tetragonal Pd5Se8 in I-4m2, No. 119
functional: r2SCAN+SOC
D(E) averaged from about 0.4 eV below to about 0.4 eV above E_F: 0.411 states/eV per atom

hexagonal GdCd3 in P6_3/mmc, No. 194
functional: HLE17
D(E) averaged from about 0.2 eV below to about 0.2 eV above E_F: 1.882 states/eV per atom
spin polarization near the Fermi level: -73.39 %
maximum spin magnetic moment on a single atom: 6.574 Bohr magnetons

α-Cu3V2O8 in P-1, No. 2, Sb substituting for vanadium, on 1 of 4 sublattice sites
functional: r2SCAN
cell length a: 5.158 angstrom
b: 5.483 angstrom
c-axis lattice parameter: 6.505 angstrom
average distance from the dopant site to its 4 nearest neighbors: 1.890 angstrom
per-atom volume change ΔV/V_0: 2.546 %

orthorhombic K2PdO2 in Cmc2_1, No. 36, Na substituting for K (18-fold site), on 1 of 12 sublattice sites
functional: PBEsol
calculated largest energy gap near the Fermi level: 1.396 eV
calculated energy separation between the highest filled and lowest empty states: 1.396 eV

monoclinic Ca3Pt7Cu2 in C2/m, No. 12, neutral vacant Ca site (16-fold site), 36-atom supercell
functional: HSE06
D(E) averaged from about 0.4 eV below to about 0.4 eV above E_F: 0.387 states/eV per atom

orthorhombic CsB3H8 in Cmcm, No. 63, neutral vacant H site (site 1 of 3), 72-atom supercell
functional: HSE06
calculated largest energy gap near the Fermi level: 2.474 eV
calculated energy separation between the highest filled and lowest empty states: 1.918 eV
net μ_spin per cell: 1 Bohr magnetons
maximum spin magnetic moment on a single atom: 0.060 Bohr magnetons

Ga3Al4N7 in C2/m, Ge substituting for Al (site 2 of 2), 1 in 16
functional: PBEsol
remark: doubtful: the cell isn't fully relaxed
substitution energy E_sub: 4.48 eV

hexagonal Ru2CoCu in P-6m2, No. 187
functional: PBEsol+DMFT
maximum PM-phase persistent d-shell moment: 0.485 Bohr magnetons
highest instantaneous on-site magnetic moment of the d electrons: 1.612 Bohr magnetons
quasiparticle mass enhancement 1/Z: 1.475

TaNiCu in P-6m2, (11-20) surface, 6.2 Å film
functional: rMS-RPBEl
electron work function: 4.63 eV

LaScPd6 in P4/mmm, neutral Sc vacancy, 32-atom cell, from the pure elements
functional: HSE06
remark: doubtful: it includes the strain energy of another functional's geometry
formation enthalpy: 5.39 eV

Au6In3Sb2 in P21/c, (001) surface, 9.8 Å film
functional: r2SCAN
remark: doubtful: the cells may differ in a second way, such as a distortion that only some of them made, so their differences needn't come from the stated change
D(E) averaged from about 0.2 eV below to about 0.2 eV above E_F: 0.366 states/eV per atom

trigonal Hf8C3N3S2 in P-3m1, No. 164
functional: rev-vdW-DF2
D(E) averaged from about 0.4 eV below to about 0.4 eV above E_F: 0.289 states/eV per atom

monoclinic MgCdZn2TeSe3 in Pm, No. 6
functional: r2SCAN
V/N: 26.6 A^3/atom

triclinic HgZn2SeTe2 in P1, No. 1, neutral vacant Se site (site 1 of 2), 24-atom supercell
functional: r2SCAN
mean outward displacement of first-shell atoms from the defect site: -0.279 angstrom
maximum host-atom displacement: 2.551 angstrom

monoclinic Mo3VTe2Se6 in Pm, No. 6
functional: r2SCAN-L
D(E) averaged from about 0.4 eV below to about 0.4 eV above E_F: 0.431 states/eV per atom

Al2Se3, (110)-oriented slab, ca. 7 Å thick
functional: HSEsol
calculated E_g^dir: 3.103 eV

rhombohedral Au2Cu3(0001) surface in R-3m, No. 166, thickness t = 7.1 Å
functional: r2SCAN+rVV10
remark: doubtful
D(E) averaged from about 0.2 eV below to about 0.2 eV above E_F: 0.211 states/eV per atom

tetragonal CaRuB in P4/nmm, No. 129
functional: r2SCAN
V/N: 21.4 A^3/atom

Ti3Ni4 in R-3, Bi substituting for Ti, 1 in 12
functional: PBEsol
remark: doubtful: the cells may differ in a second way, such as a distortion that only some of them made, so their differences needn't come from the stated change
D(E) averaged from about 0.4 eV below to about 0.4 eV above E_F: 0.751 states/eV per atom

Cs2PtH4 in P42/mnm
functional: PBEsol
formation energy per atom: -0.43 eV atom⁻¹

hexagonal TiCrIr6 in P-6m2, No. 187, neutral Cr-on-Ir antisite defect (site 2 of 2), 24-atom supercell
functional: HSE06
spin polarization near the Fermi level: 18.89 %
maximum spin magnetic moment on a single atom: 3.152 Bohr magnetons

TaIrO4 in C2/m, (100) surface, 17.8 Å film
functional: r2SCAN+D3(BJ)-ATM
electron affinity: 5.46 eV

tetragonal Zr2NbIn(110) surface in P4/mmm, No. 123, thickness t = 5.0 Å
functional: HSE06
calculated E_g: 0.00 eV

tetragonal HfZrCoSi2(100) surface in I-4m2, No. 119, thickness t = 7.6 Å
functional: PET-OMat-S (machine-learned potential)
surface energy σ: 1.66 J m⁻²